Computed values

Calculations on the step along the [0-11] direction, of the type produced by an offcut toward (100), on the (211)-oriented surface of Mo (space group #229) (obtained from the unreconstructed stepped (12 5 5) surface with single-layer steps and 15.3 Å terraces) with RPBE on rescaled PBEsol geometries (remark: the same calculation in r2SCAN+rVV10 missed its lab check; depends on the convention for the terraces' area, here their perpendicular projection) yield a step formation energy per period of 416 meV and a step formation energy per length of 92.6 meV/Å.
With DFT-r2SCAN, we obtain for the Σ7 (321)[-111] symmetric tilt grain boundary in CsCl-type IrAl (remark: not checked against measurements) a grain boundary energy of 1.203 J/m² and an excess volume per area of 0.38 Å.
With ωB97M-V//ωB97X-D3(BJ), we obtain for the gas-phase dissociation CoBr(CO)3⁺ → Co(CO)3⁺ + Br (remark: not checked against measurements; a ground state's spin is unsure) a dissociation energy at 0 K of 1.51 eV.
With LAK on r²SCAN geometries, we obtain for an O atom (bonded to 1 In and 3 Zn; 3.86 Å from the defect) at interstitial H (charge -1; as H on metal; nearest metals Zn at 1.9 Å, In at 2.0 Å, In at 2.2 Å, Zn at 3.2 Å and Ga at 3.3 Å) in amorphous In-Ga-Zn-O (In:Ga:Zn = 5:1:6) (remark: such values missed their lab check; a learned potential made the glass; usually not the lowest form at this charge) a quadrupole coupling C_Q of ¹⁷O of -2.41 MHz.